DFT results

r2SCAN predicts that Al3NAs2 (space group I-4m2) (under an applied pressure of 4 GPa) has a lowest optical-branch frequency at the BZ center (negative for an imaginary mode) of 89.22 1/cm, a directionally averaged lattice thermal conductivity κL at 300 K of 26.62 W/m·K, a κL (⊥ c, 300 K) of 31.00 W/m·K and an average κL at 300 K (isotopically pure) of 26.62 W/m·K.

HISS gives Cd2AsI (space group I-42d) a lowest optical-branch frequency at the BZ center (negative for an imaginary mode) of 30.09 1/cm.

PBEsol predicts that Cd6SSe2Te3 (space group Pm) has a lowest optical-branch frequency at the BZ center (negative for an imaginary mode) of 26.32 1/cm.

PBEsol predicts that CsAlTe2 (space group C2/c) has a lowest optical-branch frequency at the BZ center (negative for an imaginary mode) of 23.41 1/cm, a mean high-frequency relative permittivity of 5.096 and a mean long-wavelength refractive index of 2.257.

r2SCAN gives Rb2CaThO4 (space group P2/m) (+3.6% biaxial strain in the (010) plane, other dimensions held) a lowest optical-branch frequency at the BZ center (negative for an imaginary mode) of 31.52 1/cm, a mean high-frequency relative permittivity of 3.275 and a mean long-wavelength refractive index of 1.810.

PBEsol gives W2CrFe (space group Fm-3m) (with the lattice vectors of Ta2CrFe) a lowest optical-branch frequency at the BZ center (negative for an imaginary mode) of 146.4 1/cm.

r²SCAN+D3(BJ) gives ordered Sr0.25Ca0.75S (space group P4/mmm) (uniaxial [110] strain of +0.75%) a lowest optical-branch frequency at the BZ center (negative for an imaginary mode) of 75.22 1/cm, a mean high-frequency relative permittivity of 4.527 and a mean long-wavelength refractive index of 2.128.

MACE-MPA-0 (machine-learned potential) gives Na2CdZn3AlGaS8 (space group P1) a lowest optical-branch frequency at the BZ center (negative for an imaginary mode) of 55.68 1/cm.

HSE06 gives ZrGeO4 (space group I41/a) (+1.6% biaxial strain in the (100) plane) a lowest optical-branch frequency at the BZ center (negative for an imaginary mode) of 166.6 1/cm.

PBEsol gives weberite-type Y3TaO7 (space group C2221) a lowest optical-branch frequency at the BZ center (negative for an imaginary mode) of 83.22 1/cm, a mean high-frequency relative permittivity of 4.584 and a mean long-wavelength refractive index of 2.141.

r2SCAN gives InGaBAlP4 (space group Pm) (-1.2% uniaxial strain along [001]) a lowest optical-branch frequency at the BZ center (negative for an imaginary mode) of 67.54 1/cm.

PBEsol predicts that LiCd2AlSe4 (space group I-4) (at 2 GPa) has a lowest optical-branch frequency at the BZ center (negative for an imaginary mode) of 43.88 1/cm, a mean high-frequency relative permittivity of 6.204, a mean long-wavelength refractive index of 2.491 and a Δn (ne − no) of -0.038.

r2SCAN predicts that MnAgF6 (space group R-3) (with the lattice vectors of ReAgF6) (remark: doubtful) has a lowest optical-branch frequency at the BZ center (negative for an imaginary mode) of -244.9 1/cm.

PBEsol gives Ba2SrCa7Mg2 (space group I4mm) a lowest optical-branch frequency at the BZ center (negative for an imaginary mode) of 46.15 1/cm.

HSE06 predicts that Mg2Pd2Al (space group Immm) (+1.5% strain along [001], no Poisson relaxation) has a lowest optical-branch frequency at the BZ center (negative for an imaginary mode) of 78.51 1/cm.

PBEsol gives Ca2RhPt3 (space group R-3m) (+6.75% shear strain between [1-100] and [0001]) a lowest optical-branch frequency at the BZ center (negative for an imaginary mode) of 75.21 1/cm.

r2SCAN predicts that Sn3O4 (space group Pbam) has a lowest optical-branch frequency at the BZ center (negative for an imaginary mode) of 55.23 1/cm, a directionally averaged lattice thermal conductivity κL at 300 K of 6.569 W/m·K and an average κL at 300 K (isotopically pure) of 6.684 W/m·K.

PET-OMat-S (machine-learned potential) gives 4H-SiC (+3% shear deformation between [0001] and [1-100]) a lowest optical-branch frequency at the BZ center (negative for an imaginary mode) of 191.0 1/cm.

PBEsol predicts that TaNi6Sn (space group P4/mmm) has a lowest optical-branch frequency at the BZ center (negative for an imaginary mode) of 116.2 1/cm, a phonon resistivity ρph perpendicular to c at T = 300 K of 33.88 μΩ·cm, a phonon resistivity ρph parallel to c at T = 300 K of 45.53 μΩ·cm, an EPC constant λ of 0.226 and a 300 K electron mean free path of 7.238 nm.

AM05 predicts that Sr2ZnO2I2 (space group C2/m) has a lowest optical-branch frequency at the BZ center (negative for an imaginary mode) of 52.36 1/cm.

MACE-MPA-0 (machine-learned potential) gives NbCo4Al5 (space group P4/mmm) a lowest optical-branch frequency at the BZ center (negative for an imaginary mode) of 93.63 1/cm.

GAM predicts that ordered Y3Sn0.5Ge0.5C (space group Fm-3m) has a lowest optical-branch frequency at the BZ center (negative for an imaginary mode) of 64.22 1/cm.

r²SCAN+D3(BJ) gives Sn2GeSSe5 (space group P3m1) (+3.6% shear deformation between [11-20] and [1-100]) a lowest optical-branch frequency at the BZ center (negative for an imaginary mode) of 17.36 1/cm.

PBEsol gives LaAgAl6 (space group P4/mmm) a lowest optical-branch frequency at the BZ center (negative for an imaginary mode) of 57.45 1/cm, a phonon resistivity ρph perpendicular to c at T = 300 K of 21.59 μΩ·cm, a phonon resistivity ρph parallel to c at T = 300 K of 41.99 μΩ·cm, an EPC constant λ of 0.313 and a 300 K electron mean free path of 9.690 nm.

PBEsol predicts that LiCdP (space group R-3m) has a lowest optical-branch frequency at the BZ center (negative for an imaginary mode) of 60.09 1/cm, a directionally averaged lattice thermal conductivity κL at 300 K of 3.144 W/m·K, a κL (⊥ c, 300 K) of 3.632 W/m·K, a κph ∥ c at 300 K of 2.168 W/m·K and an average κL at 300 K (isotopically pure) of 3.188 W/m·K.

PET-OMat-S+D3(BJ) (machine-learned potential) predicts that InAl5As6 (space group C222) has a lowest optical-branch frequency at the BZ center (negative for an imaginary mode) of 61.29 1/cm, a directionally averaged lattice thermal conductivity κL at 300 K of 22.75 W/m·K and an average κL at 300 K (isotopically pure) of 22.79 W/m·K.

SevenNet-l3i5+D3(BJ) (machine-learned potential) gives In2Ga4PSb5 (space group P3m1) (with the lattice vectors of In2Ga4PAs5) a lowest optical-branch frequency at the BZ center (negative for an imaginary mode) of -26.76 1/cm.

PBEsol predicts that MoNb2TaC4 (space group Pmmm) has a lowest optical-branch frequency at the BZ center (negative for an imaginary mode) of 83.19 1/cm.

PBEsol gives B3As2Sb (space group I-4m2) (+2.25% shear deformation between [001] and [110]) a lowest optical-branch frequency at the BZ center (negative for an imaginary mode) of 132.0 1/cm, a directionally averaged lattice thermal conductivity κL at 300 K of 279.4 W/m·K, a κL (⊥ c, 300 K) of 337.4 W/m·K and an average κL at 300 K (isotopically pure) of 335.0 W/m·K.

PBEsol predicts that B3 BeS (under biaxial strain of -0.5% in the (111) plane) has a lowest optical-branch frequency at the BZ center (negative for an imaginary mode) of 578.2 1/cm, a directionally averaged lattice thermal conductivity κL at 300 K of 191.2 W/m·K, a κL (⊥ c, 300 K) of 190.3 W/m·K, a κph ∥ c at 300 K of 193.0 W/m·K and an average κL at 300 K (isotopically pure) of 213.1 W/m·K.

HSE06 predicts that CdSn3Te4 (space group P4/mmm) has a lowest optical-branch frequency at the BZ center (negative for an imaginary mode) of -28.37 1/cm.

r2SCAN predicts that BaO (space group P42/mnm) has a lowest optical-branch frequency at the BZ center (negative for an imaginary mode) of 28.51 1/cm.